First-principles data

cubic Al₃Sc (scandium trialuminide) (No. 221), Pd impurity, rich limits set by the pure elements or spontaneous vacancies, ignoring other compounds / RPBE on r2SCAN geometries (remark: the same calculation in r2SCAN missed its lab check) / Q (V_Al mechanism, equilibrium, Al-rich, from the most stable site): 2.60 eV / equilibrium activation energy Q for diffusion via Al vacancies in the Sc-rich limit, measured from its lowest-energy site: 2.01 eV
dissociation of adsorbed SiBr₃I into SiBr₃* and I* on Si-terminated t-WSi₂(112) (tetragonal) / rev-vdW-DF2 (remark: this method missed its lab check) / transition-state energy referenced to the vapour-phase reactant: -0.77 eV
orthorhombic CaSi (calcium monosilicide) (No. 63), 0.2 at.% excess Ca / r2SCAN + dilute-defect thermodynamics (remark: this method missed its lab check on diffusion in compounds; a lower path may exist; uses lower magnetic states in which it wasn't relaxed) / total effective activation energy Qc for diffusion parallel to the c axis by the Si antisite/vacancy defect pair at 300 °C, sum of formation and migration terms: 8.38 eV / effective activation energy of Si interstitial diffusion along the c axis at 300 °C (formation + migration): 4.29 eV
complex of one aluminum vacancy and one oxygen atom substituting for nitrogen at the (112̄0)-oriented 180° domain wall of wurtzite AlN, the armchair inversion boundary, charge -2, defect at (0.333, 0.667, 0) and (0.333, 0.667, -0.5) of the non-polar parent's cell, one defect per 107 Å² of wall, wall moving held flat / r2SCAN+rVV10 (remark: not checked against measurements) / ΔE‡ for motion of the undefected domain wall, same area of wall: 2.042 eV
gaseous CuCp(C2H4), name: (cyclopentadienyl)(ethylene)copper / binary-encounter-Bethe (BEB) theory on Hartree-Fock orbitals with an ωB97M-V threshold (remark: not checked against measurements; Hartree-Fock's electronic state may differ from DFT's) / σ_max (total electron-impact ionization): 17.7 Å² / peak position of the electron-impact ionization cross section: 86 eV
gaseous NiCl2(thf), name: dichloro(tetrahydrofuran)nickel / ωB97X-D3(BJ) / Ni–Cl interatomic distance (central atom to ligand): 2.135 Å / d(Ni–O): 1.999 Å / ∠Cl–Ni–Cl: 156 degrees / angle subtended at Ni by Cl and O: 102 degrees
bare TiN(100), reaction RuO4 → RuO3* + O* at a full inhibitor layer of ethanol (bound by EtOH → C2H5O* + ½ H2; 6.7 per nm²), 1.78 nm² cell / optB88-vdW//r2SCAN+rVV10 (remark: not checked against measurements; a higher saddle may lie on the way; a surface atom is drawn up, over an unknown barrier; from a constrained structure, not a true saddle) / energy of the transition state with respect to the separated reactants: -2.40 eV / inhibitor-induced shift in transition-state energy (inhibited minus uninhibited surface, each at its best site): 3.67 eV
amorphous SiO2 with 4.1 Si-CH3 per nm², surface O atom (bonded to Si, and to Hf of the adsorbate; 0.7 Å below the adsorbate-free surface's top heavy atom) beside reacted HfI4 (split into HfI3 (on O) and I (on Si)), coverage 0.69 per nm² / r2SCAN ΔSCF on r2SCAN+rVV10 geometries (remark: its lab check passed, but had no case like this; one small patch, and a learned potential made the glass; other products may be lower) / O 1s core-level binding energy (CLBE, from the surface's pre-adsorption vacuum level, aligned to one measured peak): 536.47 eV / O 1s binding energy shift relative to the substrate peak: -0.87 eV / initial-state component of the O 1s binding energy shift with respect to the substrate line: 0.04 eV / O 1s core-level shift from the substrate line (final-state part only): -0.91 eV